[r²SCAN ΔSCF on r²SCAN+rVV10 geometries] bare Co(0001), surface Co atom (bonded to 9 Co, and to O of the adsorbate; 0.2 Å above the adsorbate-free surface's top heavy atom) beside intact adsorbed MeOH, coverage 1.19 per nm² (remark: its calibration, in a metal, may not carry over; about the mean of a spin-split line): Fermi-referenced Co 2p3/2 XPS binding energy calibrated to a single measured peak = 778.32 eV
[r²SCAN ΔSCF on r²SCAN+rVV10 geometries] bare CoSi2(111), ending in a Si-Co-Si trilayer, Co atom (in C4CoO4; bonded to 4 C, and to Si of the surface; Co-C 1.75 to 2.02 Å, Co-surface Si 2.28 Å) of reacted Co2(CO)8 (split into 2 × C4CoO4 (on Co and Si)), coverage 0.91 per nm² (remark: its lab check passed, but had no case like this; its calibration, in a metal, may not carry over; other products may be lower; less sure for a transition metal in a compound): Fermi-referenced Co 2p3/2 XPS binding energy calibrated to a single measured peak = 779.67 eV